Simulation summary

1. H at an interstitial site in a-InGaZnO4, 168-atom sample no. 7, Fermi level at the conduction band minimum, against ½H2: DFT (r2SCAN) (remark: a learned potential made the glass; not checked against measurements; the trap may ionise in a larger cell; includes a lasting rearrangement of the glass) formation energy E_f at the most favorable site for OH with two neighboring trapped electrons at charge -1 0.36 eV
2. SiHF3 adsorbed on Ni/Si-terminated NiSi(111): RPBE//rev-vdW-DF2 (remark: the same calculation in rev-vdW-DF2 missed its lab check) adsorbate binding energy (negative = attractive) 0.09 eV, reaction energy to form it from the gases HF, SiH4 and H2 -3.43 eV
3. dissociation of adsorbed CH3CH(CH3)NH2 into adsorbed CH3CH(CH3)NH and H on the Al/Ni-terminated NiAl(110) surface: harmonic transition-state theory on RPBE//rev-vdW-DF2 log10 k_fwd (s⁻¹) at 200 °C 2.6, log10 k_fwd (s⁻¹) at 300 °C 4.5, log10 k_fwd (s⁻¹) at 400 °C 5.8, log10 of the reverse rate constant in s⁻¹ at 300 °C, per site at unit coverages 7.0, log10 of the reactive sticking probability at 300 °C -9.5
4. c-Si, monovacancy next to an interstitial F atom, charge 0, spin 1/2, about Cs symmetry, nucleus: Si with 4 Si at 2.34 to 2.37 Å, 6.06 Å from the atom with the most spin, mean of 2 alike: hybrid DFT (HSE06) (remark: the isotropic part lacks core polarization) Si-29 contact hyperfine constant -13.8 MHz, A_dip(²⁹Si) (A∥ = A_iso + 2A_dip) -2.15 MHz
5. gas-phase reaction TaF4Cl → TaF4 + Cl: CCSD(T)//PBE0-D3(BJ) bond dissociation enthalpy (BDE) at 298 K 411.9 kJ/mol
6. dissociation of AlFI into AlF and I in the gas phase: ωB97M-V//ωB97X-D3(BJ) (remark: not checked against measurements) bond dissociation energy (BDE) at 0 K 1.21 eV
7. SiCl4 on clean MgO(100), coverage 0.71 per nm², intact: RPA@PBEsol//r2SCAN+rVV10 (remark: not checked against measurements; a bond of the surface opens) electronic adsorption energy ΔE_ads, exothermic negative -1.16 eV
8. gas-phase reaction MoCp2 + Si(NH2)4 → MoH(NHSi(NH2)3)Cp2, second reactant: a molecular model of an amino group; surface modeled: silicon nitride: ωB97X-D3(BJ) transition-state entropy relative to the separated reactants at 298 K and 1 bar for the triplet pathway -152.7 J/(mol K), change in zero-point energy on going from the free reactants to the triplet transition state -7.1 kJ/mol
9. N at the Σ7 (321)[-111] symmetric tilt grain boundary in bcc Mo, 1.08 solute atoms per nm²: DFT (PBEsol) (remark: the same calculation in r2SCAN missed its lab check) solute segregation energy from its most stable site in bulk Mo to the most favourable segregation site (negative for exothermic segregation) -1.71 eV
10. loss of O⁻ from gaseous FeOCl2⁻ to give FeCl2: ωB97M-V//ωB97X-D3(BJ) (remark: not checked against measurements; unsure, as CCSD(T) disagrees) dissociation energy at 0 K 4.61 eV
11. fluorinated wz-ZnO(10-10), 11.9 F nm⁻², ligand transfer F* + SiBr4 → Br* + SiFBr3, which hands Br to a top Zn atom (originally bonded to 4 F and 1 O), 1.34 nm² cell: transition-state theory on ωB97M-V//r2SCAN+rVV10 (remark: r2SCAN+rVV10 missed its lab check on barriers; the surface is metastable, as it has a lower form) log10 of the rate in s⁻¹ at which a free site reacts over the barrier with the gas at 1 Torr, 150 °C 1.5, log10 of the rate in s⁻¹ at which a free site reacts over the barrier with the gas at 1 Torr, 250 °C 1.3, log10 of the rate in s⁻¹ at which a free site reacts over the barrier with the gas at 1 Torr, 350 °C 1.2, log10 of the first-order rate constant in s⁻¹ for reaction of the adsorbed reactant at 150 °C 7.1, log10 of the first-order rate constant in s⁻¹ for reaction of the adsorbed reactant at 250 °C 8.0, log10 of the first-order rate constant in s⁻¹ for reaction of the adsorbed reactant at 350 °C 8.7
12. rearranged model of amorphous Al2O3 with OH termination in which chlorine replaces 1.8 OH groups per square nanometer, 1.11 nm² cell: r2SCAN+rVV10 (remark: a rebuilt layer, which a real surface needn't reach; one patch of a glass that a learned potential made) E_vac(modified) − E_vac(unmodified), each relative to the potential deep in the slab 1.43 eV